Compound, Space group, Method, Surface energy [J/m2]
(02-21)-oriented magnesium orthovanadate surface, "R-3m, rhombohedral", r2SCAN, 1.04